Calculations on adsorbed BH₂ on Ir(211) bearing 1.6 preadsorbed 1,1,1,5,5,5-hexafluoroacetylacetonate (hfac) groups per nm² (1.82 nm² cell, hfac: hexafluoroacetylacetonate) with optB88-vdW//rev-vdW-DF2 (remark: the same calculation in rev-vdW-DF2 missed its lab check on clean surfaces; an adsorbed state may be short-lived) yield a formation energy with BH₃(g) and H₂(g) as reference states of -1.95 eV. Calculations on interstitial Cl in amorphous In-Ga oxide (In:Ga = 2:1) (at a site where it rests at charge -1 as a chloride ion, with Cl bonded to Ga at 2.28 Å, In at 2.78 Å, In at 2.86 Å, Fermi level at the conduction band minimum, against ½Cl2) with HSE (remark: a learned potential made the glass; not checked against measurements; one site in one model) yield an E_form, charge state -1 of -0.20 eV. With optB88-vdW//rev-vdW-DF2, we obtain for CH2C(O)CHC(O)O adsorbed on Rh(100) (remark: the same calculation in rev-vdW-DF2 missed its lab check) a formation energy taking CH₄(g), H₂O(g) and H₂(g) as reference states of 3.72 eV. Calculations on Ti(CH₂)(CH₃)* on Si/Ti-terminated Ti₅Si₃(0001) with optB88-vdW//rev-vdW-DF2 (remark: the same calculation in rev-vdW-DF2 missed its lab check; the program warned about an electronic state; some starts fell apart, so it may be short-lived) yield an energy of formation from Ti(s), CH₄(g) and H₂(g) of 0.12 eV. With optB88-vdW//rev-vdW-DF2, we obtain for adsorbed CH₃O on Ru(0001) bearing 1.3 preadsorbed 1,1,1,5,5,5-hexafluoroacetylacetonate (hfac) groups per nm² (1.59 nm² cell, hfac: hexafluoroacetylacetonate) (remark: the same calculation in rev-vdW-DF2 missed its lab check on clean surfaces) a formation energy taking CH₄(g), H₂O(g) and H₂(g) as reference states of 0.05 eV. With rev-vdW-DF2, we obtain for Ru(PF₃)₃* on Al/Ru-terminated RuAl(110) (remark: this method missed its lab check) a reaction energy to form it from solid ruthenium and gaseous HF, PH₃ and H₂ of -7.43 eV. Calculations on the Pt(CH₃)F₅ adsorbate on Pt(111) with optB88-vdW//rev-vdW-DF2 (remark: the same calculation in rev-vdW-DF2 missed its lab check) yield a reaction energy to form it from solid platinum and gaseous CH₄, HF and H₂ of 3.92 eV. Calculations on CHOH on EtCp-precovered Mo(110) (2.3 EtCp/nm²) (1.75 nm² cell) with optB88-vdW//rev-vdW-DF2 (remark: the same calculation in rev-vdW-DF2 missed its lab check on clean surfaces) yield a formation energy taking CH₄(g), H₂O(g) and H₂(g) as reference states of 1.21 eV. Calculations on atomically adsorbed hydrogen on F-covered Mo₃Si(110) (Si-terminated, initial F coverage 17.7 per nm²) (1.35 nm² cell) with r²SCAN+rVV10//rev-vdW-DF2 (remark: the same calculation in rev-vdW-DF2 missed its lab check on clean surfaces; the surface itself rearranges) yield an E_form (ref. H₂(g)) of 0.02 eV and a weakening of adsorption relative to the clean surface (positive if weaker) of 0.16 eV. With r²SCAN+rVV10//rev-vdW-DF2, we obtain for Ni(CO)₂/Si-terminated NiSi₂(111) with an Ni precoverage of 15.6 nm⁻² (1.15 nm² cell) (remark: the same calculation in rev-vdW-DF2 missed its lab check on clean surfaces) a reaction energy to form it from solid nickel and gaseous CH₄, H₂O and H₂ of 2.78 eV and a weakening of adsorption relative to the clean surface (positive if weaker) of -0.74 eV. With HISS, we obtain for interstitial H near the nitrided SiO₂/4H-SiC(112̄0) interface (2.1 Å into the amorphous SiO2 from interface 1, bonded to 1 N at charge +1, bonded to 1 Si at charge -1, Fermi level at the VBM of 4H-SiC, against H2 molecules) (remark: one site in one model; its depth differs with its charge; not checked against measurements) an E_form(q = +1) of -1.87 eV. With HISS, we obtain for extra O atom at an interstitial site near the amorphous Hf₀.₅Zr₀.₅O₂/amorphous SiO₂ interface (5.8 Å into the amorphous Hf0.5Zr0.5O2 from interface 2, bonded to 2 O at charge +2, bonded to 1 Hf + 2 Zr at charge -2, Fermi level at the VBM of amorphous Hf0.5Zr0.5O2, against O2 molecules) (remark: one site in one model; its depth differs with its charge; not checked against measurements) an E_form(q = +2) of -2.47 eV, an E_form(q = +1) of -0.53 eV and an E_form(q = -1) of 3.94 eV. Calculations on TaI2 adsorbed on Al-terminated Al3Ta(110) precovered with 17.2 Al per nm² (1.4 nm² cell) with optB88-vdW//rev-vdW-DF2 (remark: the same calculation in rev-vdW-DF2 missed its lab check on clean surfaces; the surface itself rearranges; an adsorbed state may be short-lived) yield an energy of formation from Ta(s), HI(g) and H₂(g) of -2.42 eV and a weakening of adsorption relative to the clean surface (positive if weaker) of 0.26 eV. With RPBE//rev-vdW-DF2, we obtain for Al(CH₃CH(CH₂)CH₃)(CH₃O)* on D0₂₃-ZrAl₃(110) (Al-terminated) (remark: the same calculation in rev-vdW-DF2 missed its lab check) a reaction energy to form it from solid aluminum and gaseous CH₄, H₂O and H₂ of 2.83 eV. With r²SCAN, we obtain for an oxygen vacancy near the a-Al₂O₃/β-Ga₂O₃(2̄01) interface (1.1 Å into the amorphous Al2O3 from interface 1, at a site bonded to 3 Al, Fermi level at the VBM of β-Ga2O3, against O2 molecules) (remark: one site in one model; not converged with the cell's size; a lower structure may be missing; not checked against measurements) an E_form(q = +2) of 1.48 eV. Calculations on CHCC* on Hf/N-terminated HfN(100) with RPBE//rev-vdW-DF2 (remark: the same calculation in rev-vdW-DF2 missed its lab check) yield a formation energy with CH₄(g) and H₂(g) as reference states of 5.31 eV.